Simulation summary

TaNbAsP(010) slab (Cm, #8), 8.4 Å thick layer by PBEsol => surface energy per unit area 2.77 J/m^2
Ca2Mg3Zn (P63/mmc), (10-10) surface, 5.3 Å film by PBEsol => surface energy per unit area 0.74 J/m^2
Cs2ZnSnTe4(100) slab (I-42m, #121), 4.5 Å thick layer by r²SCAN => valence band maximum below the vacuum level 5.26 eV
Fe3Si(0001) slab (P63/mmc, #194), 4.1 Å thick layer by vdW-DF-C09 => magnetic moment per atom 1.38 μB/atom
La2NiZn3 (Pmm2, #25), Cd atom occupying a Zn lattice site (Cd(Zn)) (next to 1 Ni and 2 Zn), 1 in every 12 substituted by HSE06 => DOS near EF (about ±0.4 eV) 0.631 states/eV per atom
YNi2CuGa4 (R-3m), (11-20) surface, 6.1 Å film by r²SCAN => average nearest-neighbor distance ⟨dNN⟩ 2.467 Å, vertical distance between the film's topmost and bottommost nuclei 4.406 Å, smallest interatomic separation 2.370 Å
ScFe6Ge4(0001) slab (R-3m, #166), 6.5 Å thick layer by PBEsol (remark: not the ground state) => magnetic moment per atom 1.08 μB/atom
TaPd3 (P63/mmc), (10-11) surface, 13.2 Å film by HSE06 => calculated band-gap energy 0.00 eV
YbCuAl2 (C2/m, #12), Sc atom occupying an Yb lattice site (Sc(Yb)) (20-fold site), 1 in every 9 substituted by r²SCAN => lattice parameter along the a axis 9.342 Å, b-axis length 5.396 Å, lattice constant c 8.925 Å, average distance from the dopant site to its 20 nearest neighbors 3.280 Å, change in average atomic volume -0.876 %
ordered Ta0.5Nb0.5Mo (Cmm2, #35) by PBEsol (remark: without LO-TO splitting) => highest-frequency Γ mode without LO–TO splitting 245 cm-1
VPt4Pd2 (C2/m, #12) by PET-MAD-S 1.6 (machine-learned potential) => heat of formation -0.26 eV atom⁻¹
Mg3Se2S (Pm) by PBEsol => cell volume per atom 24.9 Å^3/atom
VGa4 (Im-3m, #229) by MACE-MPA-0 (machine-learned potential) => cell volume per atom 19.1 Å^3/atom
SrMgAg5 (I-4m2, #119) by PBEsol => DOS near EF (about ±0.2 eV) 0.395 states/eV per atom, shear modulus (VRH average) 25.60 GPa, aggregate Young's modulus Y (VRH) 68.63 GPa, c11 104.1 GPa, c12 67.50 GPa, c13 43.09 GPa
FeIn2Se4 (I-42m) by PET-OMat-S (machine-learned potential) => heat of formation -0.41 eV atom⁻¹
TaMoSe3Te (Pmm2), neutral Te vacancy, 24-atom cell by optB86b-vdW (remark: doubtful: the cells may differ in a second way, such as a distortion that only some of them made, so their differences needn't come from the stated change) => DOS near EF (about ±0.4 eV) 0.513 states/eV per atom
AgCu7(110) slab (P4/mmm, #123), 9.2 Å thick layer by PBEsol => surface energy per unit area 1.58 J/m^2
Ti3VC2N2 (P4/mmm, #123) by r²SCAN => lattice parameter along the a axis 4.222 Å, lattice constant c 4.262 Å
Zr2NbRh(110) slab (P4/mmm, #123), 7.0 Å thick layer by r²SCAN+SOC => surface energy per unit area 2.02 J/m^2
RuCoCu2Al5 (Imm2, #44) by PET-OMat-S (machine-learned potential) => shear modulus (VRH average) 13.99 GPa, aggregate Young's modulus Y (VRH) 40.06 GPa, polycrystalline Poisson's ratio ν (Hill average) 0.431, polycrystalline longitudinal sound velocity 4.873 km/s, transverse elastic wave velocity in the polycrystal 1.693 km/s, θD^el 227.6 K
HfPb5O8 (P-4b2, #117), distant pair by HSE06 => closest separation of the Hf atom pair 6.316 Å
ScRuAl5 (P4/mmm, #123), Pt atom occupying a Ru lattice site (Pt(Ru)), 1 in every 4 substituted by PET-OMat-S (machine-learned potential) => substitutional energy -0.95 eV
NaBeP(100) slab (P4/nmm, #129), 9.4 Å thick layer by PET-OMat-S (machine-learned potential) => surface energy per unit area 0.54 J/m^2
La3RhIn3Sn2 (P-62m, #189) by r²SCAN+SOC (remark: doubtful: it includes the strain energy of another functional's geometry) => heat of formation -0.83 eV atom⁻¹
CsTe4 (P21/c, #14), neutral Te vacancy defect (v(Te)) (site 2 of 4), 40-atom cell, Cs-rich growth conditions by PBEsol => E_form 0.17 eV
YRuSn2 (Cmcm, #63) by PET-OMat-S (machine-learned potential) (remark: without LO-TO splitting) => highest-frequency Γ mode without LO–TO splitting 189 cm-1
ordered Hf0.5Zr0.5Ge (R-3m, #166) by r²SCAN => lattice parameter along the a axis 3.852 Å, lattice constant c 18.83 Å
Cd2HgMg2S4Se (Imm2, #44) by PBEsol => heat of formation -0.77 eV atom⁻¹
HfSnPtS6 (P312), sheet, 1 layer by HSE06 => calculated minimum direct band gap 2.743 eV
Zn3HgSe2Te2 (Amm2, #38) by PBEsol => shear modulus (VRH average) 21.40 GPa, aggregate Young's modulus Y (VRH) 56.64 GPa, polycrystalline Poisson's ratio ν (Hill average) 0.324, polycrystalline longitudinal sound velocity 3.608 km/s, transverse elastic wave velocity in the polycrystal 1.843 km/s, θD^el 205.7 K
Ca2MgS3 (Immm), (001) surface, 11.6 Å film by rMS-RPBEl => valence band maximum below the vacuum level 4.18 eV
Ni2AgIn2, thin (11-20)-oriented layer, about 9 Å thick, with palladium in place of the outermost silver by PBEsol => workfunction 4.53 eV